DFT results

Formula & System & Method & Remark & U_eff = E(q+1) + E(q−1) − 2E(q) at q = -1 [eV] \\
\hline
near-interface carbon interstitial in SiO$_{2}$/4H-SiC(1$\bar{1}$00) & 0.6 Å into the amorphous SiO2 from interface 2, bonded to 1 O + 1 Si at charge +2, bonded to 3 Si at charge -2 & TASK & one site in one model; includes a wider rearrangement of the stack; its rebonding leaves an atom further out short of a bond; the defect moves or rebonds away from this site; the same calculation in HSE06 missed its lab check & -0.12 \\